Computed values

When a polar o-phase (Pca21) ZrO2 (111) film with 6 layers of metal ions and vacuum on both sides (polarization along c, 1 OH⁻ added on the face P points toward and 1 H⁺ on the face it points away from, 2 La replacing Zr with 1 O vacancy per 46 Å² cell, dopants in the first cation layer of the face P points away from) is calculated with r²SCAN on r²SCAN+rVV10 geometries (remark: the same calculation in r2SCAN+rVV10 missed its lab check; includes a lasting rearrangement of the host; the doped film is only metastable with the dopants in the middle), the seg. energy w.r.t. mid-film (negative means favorable) is -1.058 eV per La.

We ran PBEsol on r²SCAN+rVV10 geometries on the 8-cation-layer α-Al2O3(01-12) slab (corundum, R-3c) in vacuum (1 La on Al sites per 97 Å² surface cell, in the second cation layer, 2×2 supercell, bare, hkl referred to 4.8 × 4.8 × 13.0 Å) (remark: the same calculation in r2SCAN+rVV10 missed its lab check) and found that its seg. energy w.r.t. mid-film (negative means favorable) is -0.971 eV per La.

When a free-standing (111) film of 6 cation layers cut from monoclinic (P21/c) Hf0.5Zr0.5O2 (Hf and Zr in alternate planes, bare, doped with 2 La for Hf and 1 O vacancy per 49 Å² cell, dopants in the outermost cation layer) is calculated with one-shot HSE06 on r²SCAN+rVV10 orbitals and geometries (remark: the same calculation in r2SCAN+rVV10 missed its lab check), the seg. energy w.r.t. mid-film (negative means favorable) is -1.629 eV per La.

We ran r²SCAN on r²SCAN+rVV10 geometries on a free-standing (111) film of 6 cation layers cut from polar orthorhombic (Pca21) HfO2 (polar axis c, with 1 × (OH⁻ added on the positive face and H⁺ added on the negative face), doped with 2 La for Hf and 1 O vacancy per 45 Å² cell, dopants in the outermost cation layer at the polarization's positive face) (remark: the same calculation in r2SCAN+rVV10 missed its lab check) and found that its seg. energy w.r.t. mid-film (negative means favorable) is -1.527 eV per La.